First-principles data

[HSE06@PBE] LiBaSb [P-6m2]: calculated band-gap energy = 1.22 eV
[DFT-HSE06] NaLaHfO4 [P4/nmm], on the lattice of NaLaTiO4: calculated band-gap energy = 4.76 eV
[DFT-HSE06] ScInBiO2 [I4mm], +2.4% biaxial strain in the (001) plane: calculated band-gap energy = 0.00 eV
[DFT (LDA)] Ba2Nb2O7 [C2/m], at 4 GPa (remark: doubtful: it relaxed to a cell whose proportions differ from the given one's by over 8%): calculated band-gap energy = 3.01 eV
[DFT-HSE06] KGaH4 [F-43m]: calculated band-gap energy = 5.85 eV
[HSE06+D3(BJ)] CdI2-type SiS2 [P-3m1], +2.25% uniaxial strain along [11-20], other dimensions held: calculated band-gap energy = 1.97 eV
[DFT-HSE06] K3RbPd2O4 [Cm]: calculated band-gap energy = 3.24 eV
[HSE12s+SOC] Sc3PdGa3Ge2 [P-62m]: calculated band-gap energy = 0.00 eV
[HISS] Mg4SeTe3 [P-4m2]: calculated band-gap energy = 3.39 eV
[HISS] Ba3CaFe2O9 [P-3m1]: calculated band-gap energy = 2.59 eV
[DFT-HSE06] K3InBr4 [I4/mmm], +3.6% biaxial strain in the (001) plane: calculated band-gap energy = 3.33 eV
[r2SCAN+rVV10] ScIn2SbTe6 [Pm]: calculated band-gap energy = 0.72 eV